optB88-vdW on rev-vdW-DF2 geometries predicts that an ordered monolayer of the sulfonic acid C12H26O3S (R-SO3H → RSO3* + ½ H2, R = dodecyl) on bare Co(0001) (3.17 molecules per nm², 1 per cell) (remark: not checked against measurements; noisy by about 0.05 eV) has a work function of the uncoated surface of 5.24 eV.
BEEF-vdW on rev-vdW-DF2 geometries predicts that an ordered monolayer of the thiol C6H6S (R-SH → RS* + ½ H2, R = phenyl) on pristine (111) facet of Cu (packing density 3.64 molecules/nm², 1 per supercell) (remark: not checked against measurements) has a work function of the uncoated surface of 4.98 eV.
optB88-vdW on rev-vdW-DF2 geometries predicts that an ordered monolayer of the sulfonic acid C4H10O3S (R-SO3H → RSO3* + ½ H2, R = butyl) on pristine (0001) facet of Ru (packing density 4.54 molecules/nm², 2 per supercell) (remark: not checked against measurements; noisy by about 0.05 eV) has a work function of the uncoated surface of 5.32 eV.
rev-vdW-DF2 predicts that an ordered monolayer of the thiol C6HF5S (R-SH → RS* + ½ H2, R = pentafluorophenyl) on pristine (111) facet of Au (packing density 2.75 molecules/nm², 1 per supercell) (remark: not checked against measurements; without the herringbone reconstruction) has a work function of the uncoated surface of 5.48 eV.
optB88-vdW on rev-vdW-DF2 geometries predicts that an ordered monolayer of the phosphonic acid C11H25O3P (R-PO(OH)2 → RPO3H* + ½ H2, R = undecyl) on bare Mo(110) (4.09 molecules per nm², 2 per cell) (remark: not checked against measurements; noisy by about 0.05 eV) has a work function of the uncoated surface of 4.86 eV.
optB88-vdW on rev-vdW-DF2 geometries predicts that an ordered monolayer of the phosphonic acid C12H27O3P (R-PO(OH)2 → RPO3H* + ½ H2, R = dodecyl) on bare (100) surface of TiN (packing density 4.48 molecules/nm², 2 per supercell) (remark: not checked against measurements; noisy by about 0.05 eV) has a work function of the uncoated surface of 3.18 eV.
optB88-vdW on rev-vdW-DF2 geometries gives an ordered monolayer of the carboxylic acid C19H38O2 (R-COOH → RCOO* + ½ H2, R = octadecyl) on pristine (111) facet of Ir (packing density 3.93 molecules/nm², 1 per supercell) (remark: not checked against measurements; noisy by about 0.05 eV) a work function of the uncoated surface of 5.77 eV.
BEEF-vdW on rev-vdW-DF2 geometries predicts that an ordered monolayer of the carboxylic acid C19H38O2 (R-COOH → RCOO* + ½ H2, R = octadecyl) on pristine (110) facet of Ta (packing density 3.72 molecules/nm², 2 per supercell) (remark: not checked against measurements) has a work function of the uncoated surface of 5.01 eV.